Computed values

intermediate in the aqueous cleavage of the Ti-O bond of Ti(OSiH3)2(OH)-OSiH3 (a cluster model of a silicate of Ti) by HCl, 3 further explicit waters, etchant at 1 mol/L, its parts already together, a path on which the metal first binds the new group; at this point: with the bond whole and a new group other than water on the metal by B3LYP-D4/C-PCM -> titanium–oxygen separation along the bond to the leaving group 2.181 Å, internuclear separation R(Ti–Cl) of the new bond 2.466 Å, bond angle between the newly attached and departing groups 82 deg